DFT results

transition-state theory on RPBE with PBEsol's prefactor predicts that a single Pb adatom on Pd(111) (remark: the same calculation in r2SCAN+rVV10 missed its lab check on barriers; the slab's magnetism may be an artefact) has a hopping rate per path in the easiest direction at 25 °C of 2.6e+10 s⁻¹ and a hopping rate per path in the easiest direction at 100 °C of 5.6e+10 s⁻¹.

PBEsol on HSE06 geometries gives the (F_O–F_O) defect complex in HfSiO4 in I4_1/amd (charge +1, spin 1/2, about C2 symmetry, nucleus: O with 1 Si at 1.63 Å and 2 Hf at 2.13 to 2.31 Å, 3.22 Å from the atom with the most spin, mean of 2 alike) (remark: this charge is never the stable one; the sign means little, as η is near 1) a ¹⁷O quadrupolar coupling constant CQ of -2.75 MHz.